Calculated properties

Within DFT-PBEsol, the band of the antisymmetric N-H stretch of hydrogen-bonded NH2 bonded to Si (one mode per cell) on a-Si$_{3}$N$_{4}$ with NH$_{2}$ and NH surface densities of 4.3 and 4.3 nm⁻² (cell area 1.2 nm²) (remark: not checked against measurements; one small patch, and a learned potential made the glass; rough, from few k-points) is found to have an in-plane IR intensity per cell (x + y) of 96 km/mol.
The band of the Mo-O stretch of O bonded to Mo (one mode per cell) at the reacting site after the step O-H* + MoOCl4 → O-MoOCl3* + HCl on α-cristobalite SiO$_{2}$(101) slab bearing 4.9 single silanols (≡Si-OH) per square nanometer of surface (cell area 1.6 nm²) was studied in r2SCAN+rVV10 (remark: not checked against measurements; the product may have lower forms), where its infrared intensity I$_{⊥}$ (per cell, field perpendicular to the surface plane) equals 12 km/mol.
The band of the bend of H bonded to two Si (mixed with the bend of SiH bonded to two Ge; the higher in wavenumber of 2 such; one mode per cell) at the reacting site after the step H* + H* → H2(g) (with both atoms from the first of two neighbouring top atoms that aren't dimerised (SiH-H and SiH-H); each site atom also has an outer H) on H-covered Ge(001)-2×1, with its top layer of Si (2.6 nm² cell) was studied in DFT-PBEsol (remark: not checked against measurements; the product may have lower forms; rough, from few k-points), where its in-plane IR intensity per cell (x + y) equals 0.6 km/mol.
The band of the scissor of SiH2 bonded to C and Si (mixed with the antisymmetric deformation of SiH3 bonded to Si; one mode per cell) at the reacting site after the step Si2H6(g) → Si2H5* + H* (at the two atoms of one dimer (bare Si and bare C)) on silicon (001) (clean, 2x1 reconstruction) (cell area 2.4 nm²) was studied in r2SCAN+rVV10 (remark: not checked against measurements; this method's intensities are noisy on Si and Ge, and weak ones by twofold or more; the product may have lower forms), where its infrared intensity I$_{⊥}$ (per cell, field perpendicular to the surface plane) equals 1.1 km/mol.
The band of the C-C stretch of CH3 bonded to C (one mode per cell) at the reacting site after the step O-H* + Hf(MeCp)2Me(OMe) → O-Hf(MeCp)2(OMe)* + CH4 on hydroxylated α-Al$_{2}$O$_{3}$(0001) (15.3 bridging OH/nm²) (cell area 1.4 nm²) was studied in DFT-PBEsol (remark: not checked against measurements; the product may have lower forms), where its infrared intensity I$_{⊥}$ (per cell, field perpendicular to the surface plane) equals 0.2 km/mol.
The band of the Hf-O stretch of OH bonded to two Hf (mixed with the skeletal bend at Hf bonded to three Cl and three O; one mode per cell) at the reacting site before the step O-HfCl3* + H2O → O-HfCl2(OH)* + HCl (earlier: HfCl4 binds at O-H and loses Cl as HCl) on OH-covered monoclinic HfO$_{2}$($\bar{1}$11) (2.3 terminal OH nm⁻², 2.3 bridging OH nm⁻²) (cell area 1.3 nm²) was studied in rev-vdW-DF2 (remark: not checked against measurements; less sure, as it couples to atoms that were held), where its infrared intensity I$_{⊥}$ (per cell, field perpendicular to the surface plane) equals 5.3 km/mol.